DFT results

Crystal, Space group, Method, Bulk modulus K [GPa]
PdAuSn6, R-3, GGA-PBEsol, 69